HSE06 predicts that an N dangling bond (backed by two Si) with added H near the interface of SiO2 on Si3N4 (6.6 Å into the a-Si₃N₄ from interface 2) (remark: one site in one model; one charge is only metastable; the glass itself may hold the carrier; a lower structure may be missing; this method missed its lab check) has a transition level above valence band of amorphous Si3N4 (+2/+1) of -0.03 eV. HSE06 gives an N vacancy near the interface of Si3N4 on the polar faces of GaN (3.9 Å into the GaN from interface 1, the Ga face, (0001), of GaN against Si3N4, at a site bonded to 4 Ga) (remark: one site in one model; a metastable level; this method missed its lab check) a transition level above valence band of amorphous Si3N4 (+2/+1) of -0.14 eV and a transition level below conduction band of amorphous Si3N4 (+2/+1) of 4.58 eV.